compound  space group  theory  remark  result
tetragonal Ni8Pt  #139  MEAM (force field)  -  shear modulus (Hill average) 84.80 GPa; Young's modulus (Hill average) 222.2 GPa; elastic constant C11 314.6 GPa; elastic constant C12 107.7 GPa; elastic constant C13 163.9 GPa; elastic constant C33 252.3 GPa
hexagonal Ir3Mn  #194  SevenNet-0 (machine-learned potential)  not the ground state  shear modulus (Hill average) 63.97 GPa; Young's modulus (Hill average) 176.3 GPa; elastic constant C11 337.2 GPa; elastic constant C12 204.1 GPa; elastic constant C13 177.9 GPa; elastic constant C33 367.4 GPa
Mo2N3  Cm  PBEsol  -  shear modulus (Hill average) 172.5 GPa; Young's modulus (Hill average) 423.5 GPa; Poisson's ratio (Hill average) 0.227; longitudinal speed of sound in a polycrystal 8.180 km/s; transverse speed of sound in a polycrystal 4.859 km/s; elastic Debye temperature 728.5 K
perovskite caesium calcium hydride  #221  PET-OMat-S+D3(BJ) (machine-learned potential)  -  shear modulus (Hill average) 21.40 GPa; Young's modulus (Hill average) 50.10 GPa; elastic constant C11 55.02 GPa; elastic constant C12 10.51 GPa; elastic constant C44 20.84 GPa; Poisson's ratio (Hill average) 0.171
monoclinic Pd2CoFe2Ni2  #6  SevenNet-l3i5 (machine-learned potential)  -  shear modulus (Hill average) 56.78 GPa; Young's modulus (Hill average) 154.6 GPa; highest zone-centre vibration of the computed cell 348.8 cm⁻¹; energy of mixing from Ni2Fe2Co3 and Ni2Fe2Pd3 in the R3m structure 24.82 meV/atom; Poisson's ratio (Hill average) 0.362; longitudinal speed of sound in a polycrystal 5.226 km/s
monoclinic Pt2K2RbCsTe4  #5  SOGGA11  -  shear modulus (Hill average) 5.86 GPa; Young's modulus (Hill average) 15.49 GPa; highest zone-centre vibration of the computed cell 175.3 cm⁻¹; Poisson's ratio (Hill average) 0.322; longitudinal speed of sound in a polycrystal 2.162 km/s; transverse speed of sound in a polycrystal 1.107 km/s
Sc5TiAs6  C2/m  MACE-MPA-0 (machine-learned potential)  -  shear modulus (Hill average) 58.84 GPa; Young's modulus (Hill average) 143.6 GPa; Poisson's ratio (Hill average) 0.221; longitudinal speed of sound in a polycrystal 5.728 km/s; transverse speed of sound in a polycrystal 3.430 km/s; elastic Debye temperature 416.4 K
rhombohedral Al4Cu3  #160  EAM (force field)  -  shear modulus (Hill average) 51.90 GPa; Young's modulus (Hill average) 138.8 GPa; elastic constant C11 222.4 GPa; elastic constant C12 104.1 GPa; elastic constant C13 85.88 GPa; elastic constant C33 280.4 GPa